crystal  symmetry  system  theory  result
ordered Ba₀.₅Sr₀.₅ZrO₃  I-42m, No. 121  -  r2SCAN  density 5.81 g/cm^3; energy relative to the most stable decomposition products 14 meV atom⁻¹; cohesive energy 6.81 eV atom⁻¹
LiInSnP₂S  Pca2₁, No. 29  gap: HSE06, wavelength: 589, thickness: 500  r2SCAN  calculated Kane energy parameter of the lowest vertical band-to-band transition 2.59 eV